DFT results

DFT (r2SCAN) gives Mo at the coincidence interface of Rh(111) with O-terminated α-quartz SiO2(0001) (one solute atom per 0.81 nm², matched at 13:4 surface cells, rotated by 13.9°, SiO2 strained by -1.5% and -1.5%) (remark: not checked against measurements; an idealized interface, with no sites tried inside the SiO2; the host has moments that may be an artifact; the fracture surfaces are metastable; the bare oxygen-rich face may have a lower form) a solute segregation energy to the free Rh fracture surface relative to a substitutional site in bulk Rh (negative if bound) of -0.11 eV.
DFT (r2SCAN) predicts that Cl at the Σ7 (321)[-111] symmetric tilt grain boundary in fcc Rh (one solute atom per 0.81 nm²) (remark: not checked against measurements; the host has moments that may be an artifact) has a free-surface segregation energy, ΔE_seg^FS, relative to substitutional solute in bulk Rh, with the solute where cleavage leaves it (negative = segregation favored) of -4.41 eV.